Simulation summary

At the HSE06 level, Ga at the Ge position (Ga_Ge) (site 2 of 2) in ordered Cd₀.₅Zn₀.₅GeAs₂ (space group I-4) (1 of 8 replaced) shows a computed widest gap near the Fermi level of 0.755 eV and a computed gap between filled and empty levels of 0.000 eV. According to HSE06, As at the Ge position (As_Ge) in scheelite-type hafnium germanate (12.5% As doping) has a computed widest gap near the Fermi level of 3.026 eV, a computed gap between filled and empty levels of 1.240 eV, a net spin moment of the cell of 1 μB and a largest spin moment on one atom of 0.187 μB.